A surface Mo atom (bonded to H and 10 Mo, and to C of the adsorbate; 0.2 Å above the adsorbate-free surface's top heavy atom) beside intact adsorbed InMe3 on adsorbate-free Mo(110) (adsorbate coverage of 0.89 per nm²) was studied in r²SCAN on r²SCAN+rVV10 geometries (remark: partly dissociated, with a bond stretched by over 18%; at best metastable, as a reacted form is lower), where its Bader charge of Mo (ground state) equals 0.29 e and its Bader charge of Mo (with the core hole, counting its charge) equals -0.17 e.